First-principles data

formula	symmetry	system	theory	remark	result
elementary step N2H4* → NH2NH* + H* on Rh(111) precovered with 1.9 cyclopentadienyl groups per nm²	-	supercell area of 1.57 nm²	harmonic transition-state theory on rev-vdW-DF2	this method missed its lab check on clean surfaces' barriers	log10 of the forward rate coefficient in s⁻¹ at 200 °C 5.5; log10 of the forward rate coefficient in s⁻¹ at 300 °C 6.6; log10 of the forward rate coefficient in s⁻¹ at 400 °C 7.4; log10(k_rev/s⁻¹) at 300 °C, per site at unit coverages 3.2
Ir	Fm-3m	decohesion at a (111) layer of zinc atoms substituting for iridium, 3.91 Zn atoms/nm² (1 per 4 primitive surface cells), charge-neutral supercell, cleaved between atomic layers 2.22 Å apart	r2SCAN meta-GGA	this method missed its lab check	change in relaxed work of separation per Zn atom (bulk-to-surface segregation energy, negative if embrittling) -0.26 eV; change in relaxed work of separation ΔW_sep/W_sep,0 relative to the pure crystal -3.2 %
fifth transition state in the aqueous cleavage of the Si-O bond of Si(OH)F2-OSi(OH)3 (a cluster model of SiO2) by two HF	-	3 further explicit waters, etchant at 1 mol/L, its parts already together, associative path; at this point: Si-O breaks	ωB97M-V/SMD//B3LYP-D4	-	Wiberg bond index of the Si–O bond to the leaving group 0.04; IAO partial charge of the central Si 2.06 e; IAO partial charge of the leaving oxygen atom -0.91 e
InAl3As4	P-43m	Zr_In defect, ordered alloy	HSE06 hybrid DFT	this method missed its lab check on levels	zero-phonon line (ZPL) for hole capture at q = 0 1.39 eV; Franck-Condon shift d_FC for capture of a hole by a center of charge 0 0.13 eV; peak emission energy E_em for hole capture at charge 0 (if radiative) 1.26 eV; 300 K emission peak width (FWHM) for capture of a VBM hole by the 0 charge state 0.19 eV
HfO2 (polar orthorhombic, No. 29) doped with Ba and Ta on 3.12% and 6.25% of the cation sites respectively	-	no applied stress, one SQS realization with cell contents Hf29Ta2BaO64	r²SCAN+rVV10	not checked against measurements	Hill bulk modulus, B_H 214 GPa; Hill-averaged shear modulus 112 GPa
diamond (C)	-	(N_C–Sn_C) defect complex, charge 0, spin 1/2, about Cs symmetry, nucleus: C with 4 C at 1.53 to 1.54 Å, 3.72 Å from the atom with the most spin, mean of 2 alike	HSE06 hybrid DFT	-	smallest-magnitude principal value of the ¹³C hyperfine tensor 11.9 MHz; intermediate-magnitude principal value of the ¹³C hyperfine tensor 12.1 MHz; largest-magnitude principal value of the ¹³C hyperfine tensor 15.8 MHz; core-polarization correction to the ¹³C Fermi-contact hyperfine coupling -0.78 MHz
polar orthorhombic (Pca21) Hf0.25Zr0.75O2 with Si on 3.12% of the cation sites	-	stress-free, one quasi-random Zr24Hf7SiO64 cell, uniform polarization reversal with the polar and spacer layers swapping roles	r²SCAN+rVV10	another path to the same state is lower	volume per cation at the transition state 35.75 Å^3; computed E_g (at the transition state) 4.88 eV
GaAs(110) slab, initially bare, with Cl surface coverage of 17.7 atoms per square nanometre	-	removal of one surface atom as AsCl3(g), 1.35 nm² supercell	RPBE//r²SCAN+rVV10	not checked against measurements; a rebuilt layer, which a real surface needn't reach; an upper bound	minimum removal energy over the sites sampled, any ligands coming from the surface -0.55 eV
TiSi2	Cmcm	Ru_Ti defect, Δμ_i ≤ 0 and vacancy E_f ≥ 0 as the only bounds on the rich limits, no limits from other compounds	r2SCAN meta-GGA	not checked against measurements	defect formation energy of dissolved Ru, Ti-rich chemical potentials, bulk Ru reference 1.76 eV; defect formation energy of dissolved Ru, Si-rich chemical potentials, bulk Ru reference 0.35 eV
slab model of the orthorhombic Pca21 Hf0.5Zr0.5O2 (100) surface (free-standing, 6 cation layers)	-	polar along c, Hf and Zr alternating plane by plane, 1×2 supercell, clean, 1 Ba replacing Hf and 1 missing O per 51 Å² cell, dopants placed in the subsurface cation layer of the face that had the lower vacuum level prior to doping	r²SCAN+rVV10	this method missed its lab check; includes a lasting rearrangement of the host	E_seg for Ba from the film centre, negative if favourable -0.691 eV per Ba
clean (0001) surface of the β polymorph of Si3N4	-	band of the C-H stretch of CH3 bonded to N (the lower in wavenumber of 2 such; one mode per cell) at the reacting site after the step SiMe3(NMe2) → SiMe3* + NMe2*, 1.5 nm² surface cell	r²SCAN+rVV10	such values missed their lab check in r2SCAN+rVV10; the product may have lower forms	harmonic normal-mode frequency 2952 1/cm; band position with Morse anharmonic correction 2815 1/cm; harmonic frequency of the deuterated isotopologue (D replacing H) 2127 1/cm
Y2O3(111) (bixbyite, Ia-3, fluorinated surface, 3.1 F/nm²)	-	reaction Y* + 3 F* + TMEDA(g) → Y vacancy + YF3(TMEDA)(g) (TMEDA = tetramethylethylenediamine) at a top Y atom (originally bonded to 3 O and 3 F), 1.94 nm² supercell	RPBE//r²SCAN+rVV10	not checked against measurements	overall ΔE per removed atom 4.59 eV
amorphous Ga-Zn-O with Ga:Zn = 1:1	-	Ga atom (bonded to 4 O; 3.50 Å from the defect) at an O vacancy (charge 0; the missing O was bonded to 1 Ga and 2 Zn; nearest metals Ga at 1.4 Å, Zn at 1.5 Å, Zn at 1.8 Å, Ga at 3.3 Å and Ga at 3.4 Å)	HSE06 on r²SCAN geometries	such values missed their lab check; a learned potential made the glass	⁷¹Ga C_Q 26.9 MHz
diamond cubic Si	Fd-3m	Re_i defect, charge 0, spin 1/2, about D2 symmetry, nucleus: Si with 4 Si at 2.35 to 2.36 Å, 4.5 Å from the atom with the most spin, mean of 4 alike, the higher in axial coupling's size of 2 such	HSE06 hybrid DFT	-	N↑ − N↓ in the atom's Voronoi cell 0.007 electrons; N_s↑ − N_s↓ in the atom's PAW sphere 0.003 electrons; atomic p spin population ρ_p (PAW sphere) 0.002 electrons
α-cristobalite SiO2(101) surface with 4.9 single silanol groups per nm²	-	C atom (in C3H9ClSbSeSi; bonded to 3 H and Si; one of 3 alike) of the adsorbed product of the step O-SbCl2* + Se(SiMe3)2 → O-SbCl(Se(SiMe3))* + SiMe3Cl (earlier: SbCl3 binds at O-H and loses Cl as HCl), adsorbate coverage of 0.61 per nm²	r²SCAN on r²SCAN+rVV10 geometries	the product may have lower forms; less sure, as electrons probably drifted into a level that the hole pulls down	Bader charge on C in the core-hole state, including the charge of the hole -1.41 e; core-hole-induced increase in the adsorbate's Bader electron count (overestimates CT) 0.09
monoclinic HfO2	P21/c	(Si_Hf–Zr_Hf) defect complex, charge -1, spin 1/2, about C1 symmetry, nucleus: O with 3 Hf at 2.05 to 2.15 Å, 2.75 Å from the atom with the most spin	r²SCAN on HSE06 geometries	-	C_Q(¹⁷O) -0.95 MHz; N↑ − N↓ in the atom's Voronoi cell 0.035 electrons